DFT results

Calculations on Al2SSe2 (space group I41md) (-3.6% strain applied along the [110] axis) with HSE06 hybrid DFT yield a theoretical band gap of 3.6 eV.
With HSE06 hybrid DFT, we obtain for Ge7MnSeTe7 (space group Cm) a theoretical band gap of 0.8 eV.